Computed values

When C13H10N4O5 in C2 (at 0.5 GPa) is calculated with r²SCAN+D3(BJ) (remark: doubtful), the hole effective mass (harmonic mean over directions) is 3.254 m0. When Ga2Ni3Mn in P-3m1 (spins parallel) is calculated with r²SCAN, the total magnetic moment per atom is 0.76 μ_B/atom. When AlNiLa in C2/m (+3.38% shear strain between [010] and [100]) is calculated with r²SCAN+rVV10, the electronic density of states near the Fermi level (within about 0.2 eV) is 0.446 states/eV per atom, the elastic strain energy is 4.111 meV atom⁻¹ and the shear stress is 1.886 GPa. We ran GGA-PBEsol on Cu7CdS5Se3 in P3m1 and found that its atomic volume is 18.7 A^3/atom. When Ni9Co2Fe in P4/mmm is calculated with LDA (remark: without LO-TO splitting), the top zone-centre optical mode is 299 1/cm. When Au5Ba in P6/mmm is calculated with MACE-MPA-0 (machine-learned potential), the ΔHf is -0.34 eV per atom. When Ag3AsO4 in P-43n (at 2 GPa) is calculated with SG4, the electronic density of states near the Fermi level (within about 0.4 eV) is 0.315 states/eV per atom. When SrGeS2 in P4/mmm is calculated with r²SCAN, the hole effective mass (harmonic mean over directions) is 0.116 m0, the G_VRH is 34.71 GPa, the Young's modulus (Voigt–Reuss–Hill average) is 87.22 GPa, the elastic stiffness coefficient c11 is 109.3 GPa and the elastic stiffness coefficient c12 is 49.40 GPa. When Be2Si2P3As in P1 (P1 order with 58% unlike pairs) is calculated with optB86b-vdW (remark: doubtful: it includes the strain energy of another functional's geometry), the ΔHf is -0.32 eV per atom. When C8H18N2Se4 in C2/m is calculated with HSE06+D3, the calculated Eg^dir is 2.644 eV. When Xe in Fm-3m (at 4 GPa) is calculated with r²SCAN+D3(BJ), the calculated Eg^dir is 7.332 eV. Experiment gives Xe (solid, Fm-3m) at ambient pressure a band gap of 9.3 eV (55 K). When IrCo2NiGa4 in R-3m is calculated with HSE12s, the total magnetic moment per atom is 0.39 μ_B/atom.